DFT results

amorphous InGaZnO₄ with a low mass density of 4.75 g cm⁻³, Ga atom (bonded to 4 O; 3.67 Å from the defect) (the lower in coupling of 2 such) at an O vacancy holding one H (charge +1; as H on metal; the missing O was bonded to 2 In, 1 Ga and 1 Zn; nearest metals Ga at 2.0 Å, In at 2.0 Å, In at 2.5 Å, Zn at 2.8 Å and Zn at 3.5 Å); LAK on r2SCAN geometries (remark: such values missed their lab check; a learned potential made the glass); quadrupole interaction constant C_Q of the ⁷¹Ga nucleus: -20.2 MHz